Simulation summary

tin disulfide (P-3m1), 1T, (0001)[1-100] shear, other stresses relaxed | r2SCAN+rVV10 (remark: not checked against measurements; the indices depend on the axes' setting, which may be turned 180° about c from the usual one) | engineering shear strain γm corresponding to the stress maximum 8.0 %
zero-bias junction of w-Ga0.67Sc0.33N(0001) with V-terminated VN(111) on both sides, 8 cation planes, zigzag-chain ordering, coherently strained B1 VN, single domain, planes numbered from the P-tail interface | r2SCAN+rVV10 (remark: not checked against measurements; an interface reacted) | average cation Bader charge in cation layer 7 1.25 e | average cation Bader charge in cation layer 8 0.65 e
amorphous In-Ga oxide (In:Ga = 1:5), O atom (bonded to 1 In and 2 Ga; 2.94 Å from the defect) at an O vacancy (charge 0; the missing O was bonded to 3 Ga; nearest metals Ga at 1.5 Å, Ga at 1.6 Å, Ga at 2.3 Å, In at 3.5 Å and Ga at 3.7 Å) | HSE06 on r2SCAN geometries (remark: such values missed their lab check; a learned potential made the glass; the sign means little, as η is near 1) | ¹⁷O quadrupole coupling constant (C_Q) 5.28 MHz
amorphous In2O3, In atom (bonded to 6 O at 2.09 to 2.39 Å), defect-free, quenched sample 5 | LAK on r2SCAN geometries (remark: such values missed their lab check, which had only other elements; a learned potential made the glass) | ¹¹⁵In quadrupolar coupling constant C_Q -191 MHz
Ge-Ge bond cleavage by F⁻ in the germanium cluster model GeH2(GeH3)-GeH3 in water, explicit solvation by 6 extra waters, 1 molar etchant, direct channel, not via an adduct | LC-ωPBE-D3(BJ)/SMD//B3LYP-D4 (remark: this method missed its lab check) | G(reactant complex) − G(separated reactants) at 25 °C 17.7 kJ mol⁻¹ | G(INT1) − G(separated reactants), bond-cleaved species with a new group at the center, 25 °C 150.8 kJ mol⁻¹ | ΔG of the second intermediate vs. separated reactants (bond broken, new group bound to the center, 25 °C) 145.8 kJ mol⁻¹ | ΔG(separated reactants → H-transfer TS3) at 25 °C 157.0 kJ mol⁻¹ | ΔGPC relative to isolated reactants (T = 25 °C) 54.4 kJ mol⁻¹
splitting of surface-bound SiHCH3 into surface-bound SiCH3 and one hydrogen adatom on the molybdenum/silicon-terminated (110) face of tetragonal MoSi2 | harmonic transition-state theory on optB88-vdW//rev-vdW-DF2 (remark: the same calculation in rev-vdW-DF2 missed its lab check on barriers; no saddle was found on the path) | decadic logarithm of the forward rate coefficient in s⁻¹ at 200 °C 13.0 | decadic logarithm of the forward rate coefficient in s⁻¹ at 300 °C 13.1 | decadic logarithm of the forward rate coefficient in s⁻¹ at 400 °C 13.1 | log10 of the reverse rate constant in s⁻¹ at 300 °C, per site at unit coverages 12.7
4H-silicon carbide, Be_Si–Sc_Si, most stable configuration of each charge state | HSE06 (remark: not checked against measurements) | thermodynamic transition level ε(0/-1) relative to the valence band maximum at a hydrostatic volumetric strain of -1.5% 0.383 eV | thermodynamic transition level ε(0/-1) relative to the valence band maximum at a hydrostatic volumetric strain of +1.5% 0.521 eV | thermodynamic transition level (0/-1) relative to the valence band maximum, uniaxial stress along [100] giving -1% strain, energetically preferred orientation 0.299 eV | thermodynamic transition level (0/-1) relative to the valence band maximum, uniaxial stress along [100] giving +1% strain, energetically preferred orientation 0.396 eV
amorphous In-Ga oxide (In:Ga = 1:2), Ga atom (bonded to 4 O at 1.85 to 1.88 Å), defect-free, quenched sample 5 | r2SCAN with semicore states (remark: such values missed their lab check; a learned potential made the glass) | nuclear quadrupole coupling constant C_Q of ⁷¹Ga -13.2 MHz
THF⁺/ScCl3⁻ ion-pair formation from gas-phase ScCl3(thf) by electron impact, e⁻ + ScCl3(thf) → ScCl3⁻ + THF⁺ + e⁻, thf: tetrahydrofuran | ωB97M-V//ωB97X-D3(BJ) (remark: not checked against measurements) | thermochemical threshold at 0 K 8.97 eV
reaction SiCH3* + H* → CH4* + Si* on Si-terminated Mo5Si3(110) | RPBE//rev-vdW-DF2 (remark: not checked against measurements) | energy change of the surface reaction, each species adsorbed on its own 0.60 eV
triniobium aluminide (Pm-3n), anti-site disordering, degree of long-range order η = 0.00, 1 for perfect order, 0 for a random alloy, no lattice vibrations, isotropic average | LDA + Kubo-Greenwood on PBEsol geometries (remark: not checked against measurements) | residual resistivity ρ0 108 μΩ cm
4H-SiC (P63mc) with V on 6.25% of the Si sites (3.0×10²¹ cm⁻³), periodic array of neutral dopants, site beside 4 C (quasi-cubic), at the undoped r2SCAN lattice, no spin-orbit coupling | TASK on r2SCAN geometries (remark: not checked against measurements) | magnetic moment per dopant atom 1 Bohr magnetons | site-projected magnetic moment of V 1.11 Bohr magnetons | spin magnetic moment on the atoms coordinating V -0.20 Bohr magnetons
an O vacancy with added NH near the interface of amorphous Al2O3 on β-Ga2O3(-201), 1.1 Å into the amorphous Al2O3 from interface 1 | HSE06 (remark: one site in one model; a metastable level; the passivant doesn't stay bonded at the defect; its depth differs with its charge; this method missed its lab check) | E(+2/+1) − EV(β-Ga2O3) 1.32 eV
bare rutile GeO2(110), ordered monolayer of the phosphonic acid C10H6F17O3P (R-PO(OH)2 → RPO3H* + H*, R = 1H,1H,2H,2H-perfluorodecyl, H* on a surface anion), 2.8 molecules per nm², 1 per cell | rev-vdW-DF2 (remark: this kind of calculation missed its lab check; sensitive to the slab's thickness; such changes were mostly too negative) | surface-dipole contribution to the work function change on coating (vacuum-level step, no band bending) -0.93 eV
o-hafnium oxide (Pca21), N_O–Ti_Hf, q = 0, S = 1/2, 3-fold coordinated O site with a mean Hf–O distance of 2.10 Å, approximate C1 symmetry | DD-PBE0 on HSE06 geometries (remark: this charge is never the stable one; the electron may be partly the host's own) | combined contribution of all hafnium atoms to the net spin magnetisation -0.01 electrons | combined contribution of all nitrogen atoms to the net spin magnetisation 0.84 electrons | combined contribution of all oxygen atoms to the net spin magnetisation 0.19 electrons | combined contribution of all titanium atoms to the net spin magnetisation -0.02 electrons
c-[CCH2CH2CCHCH2CHCH]* + O* → c-[CCCH2CH2CCHCH2CH]* + OH* on Ir(100) | RPBE//rev-vdW-DF2 (remark: not checked against measurements) | energy change of the surface reaction, each species adsorbed on its own -0.54 eV
wurtzite Al0.67Sc0.33N with Y on 16.7% of the cation sites, (0001) film at -1% biaxial strain, one quasi-random Al24Sc16Y8N48 cell, uniform polarization reversal through the layered hexagonal structure | PBEsol (remark: not checked against measurements) | energy barrier for polarization reversal 177.9 meV per formula unit | end-point energy difference of the switching path (final minus initial) at fixed dopant arrangement -0.5 meV per formula unit
monolayer of MoS2, then modified (S replaced by 2 O: 11.5 per nm²), recoil ejection of MoO4 from the surface, kick along the outward normal to the group MoO4 as a whole with ligands that it shared with its neighbours, which has 2 Mo-O and 3 O-Mo bonds to the surface and whose Mo lies 1.85 Å below the highest atom, 1.40 nm² cell at 0 K, one trajectory after a recoil of 24.06 eV, the departing fragment being the kicked atoms with any ligands that hung on them, less any that have broken away | r2SCAN molecular dynamics | out-of-plane kinetic energy of the departing fragment at 85.38 fs 8.26 eV | out-of-plane kinetic energy of the departing fragment at 101.88 fs 7.49 eV | out-of-plane kinetic energy of the departing fragment at 118.45 fs 5.53 eV | out-of-plane kinetic energy of the departing fragment at 141.22 fs 4.04 eV | out-of-plane kinetic energy of the departing fragment at 164.05 fs 3.23 eV | out-of-plane kinetic energy of the departing fragment at 173.51 fs 3.64 eV
a 3-atom W cluster on Ru(0001), with a full layer of H in fcc hollows, lowest form found, including any reaction with the surface | PBEsol (remark: the same calculation in r2SCAN+rVV10 missed its lab check; it reacts with the surface, and a lower structure may well be missing) | −E_form per atom of the adsorbed cluster, relative to isolated adatoms (positive = stable) 1.48 eV
AlSb (110) surface, otherwise clean, reaction H* + H* → H2(g) (recombinative desorption) at two top atoms that face each other across a trough (Al-H and Sb-H), 1.61 nm² supercell | RPBE//r2SCAN+rVV10 (remark: r2SCAN+rVV10 missed its lab check on barriers) | energy barrier 0.56 eV | reverse activation energy from the adsorbed products 1.02 eV
initially clean GaAs(110) with 3.0 Cl atoms added per nm², recoil ejection of As from the surface, kick along the outward normal to the As atom, which has 2 As-Ga and 1 As-As bonds to the surface and lies 0.50 Å below the highest atom, 1.35 nm² cell at 0 K, one trajectory after a recoil of 6.337 eV | r2SCAN molecular dynamics | net upward shift of the arsenic atom 14.42 fs into the trajectory 0.57 Å | net upward shift of the arsenic atom 27.38 fs into the trajectory 1.01 Å | net upward shift of the arsenic atom 47.23 fs into the trajectory 1.53 Å | net upward shift of the arsenic atom 73.39 fs into the trajectory 2.03 Å | net upward shift of the arsenic atom 104.65 fs into the trajectory 2.52 Å | net upward shift of the arsenic atom 140.37 fs into the trajectory 3.01 Å
β-ZrF4(-111), ligand transfer F* + In(CH3)3 → CH3* + InF(CH3)2, which hands CH3 to a top Zr atom (originally bonded to 6 F), 1.80 nm² cell | r2SCAN+rVV10 (remark: this method missed its lab check on barriers; a higher saddle may lie on the way; a ligand has nearly transferred in the adsorbed state; a lower path may exist; the barrier may be largely the molecule's release from another site; the saddle may be that of another motion) | activation energy Ea, referenced to the adsorbed state 0.59 eV
HfSiO4 (I41/amd), Y on Hf's site next to a vacancy of O, charge +1, atom: Hf with 7 O at 2.05 to 2.38 Å, 2.4 Å from the defect | PBEsol ΔSCF on r2SCAN geometries (remark: such values missed their lab check, which had only other elements; the frozen core may make Hf's shifts 10 to 20% too large) | EB(Hf 4f) − EB(Hf 4f, perfect crystal) 0.51 eV
NO on a fluorinated β-Ga2O3(010) slab with 2.9 terminal and 8.7 bridging F per square nanometre, undissociated, 0.73 molecules/nm² | HSE06-D3//r2SCAN+rVV10 (remark: not checked against measurements; the surface is metastable, as it has a lower form) | binding energy to the surface (negative if bound) -0.56 eV
diamond(100)-(2×1), with one H on each dimer atom, after replacing 1.0 H per nm² by F, reaction H(surface) + HF(g) → F(surface) + H2(g), 1.01 nm² cell | r2SCAN+rVV10 (remark: this method missed its lab check on metals) | mean reaction energy between zero coverage and this coverage 0.64 eV
amorphous In-Zn oxide (In:Zn = 5:1), In atom (bonded to 6 O; 3.13 Å from the defect) at an O vacancy (charge +2; the missing O was bonded to 4 In; nearest metals In at 2.1 Å, In at 2.4 Å, In at 2.6 Å, In at 3.1 Å and In at 3.1 Å) | HSE06 on r2SCAN geometries (remark: such values missed their lab check, which had only other elements; a learned potential made the glass) | ¹¹⁵In quadrupolar coupling constant C_Q 220 MHz
aluminum arsenide (F-43m), substitutional Cu on the Al site at the As-core 30° Shockley partial, Burgers vector 1/6⟨112⟩, line along ⟨110⟩, glide plane (111), core structure: glide set, with its core atoms paired along the line, one defect per 16.1 Å of line | HSE06 on r2SCAN geometries (remark: the same calculation in r2SCAN missed its lab check in Si; includes the potential of a charged line, which depends on the cell) | defect–dislocation binding energy for q = -1, positive for attraction 0.94 eV | defect–dislocation binding energy for q = -2, positive for attraction 0.77 eV
anatase titanium dioxide (I41/amd), N_O center, total spin moment of 1 μB in the +2 charge state and 0 μB in the +1 charge state, with a metastable structure in the +2 charge state | HSE06 (remark: one charge is never the lowest (negative U); the host also self-traps holes; such barriers missed their lab check, and real ones can be far lower) | hole capture barrier from Marcus theory (initial charge state +1) 0.27 eV
elementary step SiH3N(CH3)2(ads) → SiH2N(CH3)2(ads) + H(ads) on CO-precovered (5.7 nm⁻²) δ-Ni2Si(100) with Ni termination, indexed in the b < a < c setting, supercell area of 1.05 nm² | rev-vdW-DF2 (remark: this method missed its lab check on clean surfaces' barriers; the layer rearranges into a higher form than its reference, and a lower one may exist) | saddle-point energy with respect to the gaseous reactant -1.56 eV | difference in gas-referenced transition-state energy between the covered and clean surfaces (covered − clean) 0.54 eV
reaction Hf(CH3O)(MeCp)2(CH3)* + H* → Hf(MeCp)2(CH3)* + CH3OH* on Si-terminated HfSi(210) (axes b < c < a) | optB88-vdW//rev-vdW-DF2 (remark: the same calculation in rev-vdW-DF2 missed its lab check) | activation energy relative to the separately adsorbed reactants 1.78 eV
gaseous Pb(OH)3, name: trihydroxolead | binary-encounter-Bethe (BEB) theory on G0W0 levels//ωB97X-D3(BJ) (remark: not checked against measurements; too low, as an outer core shell is left out) | total electron-impact ionization cross section at 10 eV 0.0191 Å² | total electron-impact ionization cross section at 12 eV 0.269 Å² | total electron-impact ionization cross section at 15 eV 1.41 Å² | total electron-impact ionization cross section at 20 eV 3.57 Å² | total electron-impact ionization cross section at 30 eV 6.62 Å² | total electron-impact ionization cross section at 50 eV 9.37 Å²
oxygen adatom on Si-terminated Mo3Si(110) bearing 17.7 preadsorbed Si atoms per square nanometre, supercell area of 1.35 nm² | optB88-vdW//rev-vdW-DF2 (remark: the same calculation in rev-vdW-DF2 missed its lab check on clean surfaces; the search may have missed a lower arrangement of the layer) | formation energy ΔEf with respect to gaseous H2O and H2 -1.62 eV | ΔE_ads relative to the clean surface (positive = weaker adsorption) -0.86 eV